First-principles data

[r²SCAN] molybdenum (Mo) (space group Im-3m), pair of substitutional tantalum (replacing molybdenum) and interstitial nitrogen atoms, 108-site supercell: Ta–N distance in the lowest-energy configuration found = 2.19 Å
[ωB97X-D3(BJ)] the transition state of the gas-phase protolysis Ta(N(CH3)2)5 + H2O2 → Ta(N(CH3)2)4(OOH) + HN(CH3)2, singlet path: length of the breaking Ta–N bond = 2.24 Å, Mayer bond order (MBO) of the Ta–N bond being broken = 0.59, length of the breaking H–O bond = 1.23 Å, Mayer bond order (MBO) of the H–O bond being broken = 0.53, forming Ta–O bond length = 2.33 Å, Mayer's bond order for the nascent tantalum-oxygen bond = 0.47